Within r2SCAN shifted to the HSE06 gap, Cs2AgLuF6 in Fm-3m is found to have an absorption threshold for vertical transitions at α = 10 μm⁻¹ of 7.91 eV, an α_dir(589 nm) of 0.00 per μm and a maximum theoretical PV efficiency for a 0.5-micrometer-thick absorber (direct absorption only) of 0.0 %.
Within r²SCAN, Y3TaPt12 in P4/mmm is found to have an Y 4d partial density of states at the Fermi level per eV per Y atom of 0.13, a Ta 5d partial density of states at the Fermi level per eV per Ta atom of 0.17 and a Pt 5d partial density of states at the Fermi level per eV per Pt atom of 0.45.